Calculated properties

compound & case & method & remark & result \\
\hline
MoCl4 adsorbed on Si-terminated Mo3Si(110) precovered with 14.8 H per nm² & 1.35 nm² cell & rev-vdW-DF2 & an adsorbed state may be short-lived & adsorbate net charge from Bader charge analysis -1.11 e; work function change upon adsorption, ΔΦ 0.10 eV; highest harmonic vibrational frequency of the adsorbate 359 cm^-1 \\
gallium vacancy near the heterointerface of pseudomorphic Al$_{0.5}$Ga$_{0.5}$N grown on GaN(0001) & 4.2 Å into the GaN from interface 2, the N face, (000-1), of GaN against Al0.5Ga0.5N, at a site bonded to 4 N & HSE06 & one site in one model; the defect moves or rebonds away from this site & spin-only total magnetic moment of the supercell, charge state +2 1 μ_B; shortest N-N distance across the vacancy in charge state +2 1.43 angstrom; largest atomic Hirshfeld spin population, on N, charge state +2 0.42 μ_B \\